We ran DFT (r2SCAN) on a neutral vacancy on the bismuth sublattice (V_Bi) in Bi2HgO2S2 (space group P-4m2, #115) and found that its ΔM_tot per vacancy is 0.00 μ_B.